Formula  Symmetry  Method  Mean Bader basin volume (V) [Å³]  Mean Bader basin volume (Pd) [Å³]
V3Pd7  C2/m  r²SCAN  10.4  16.4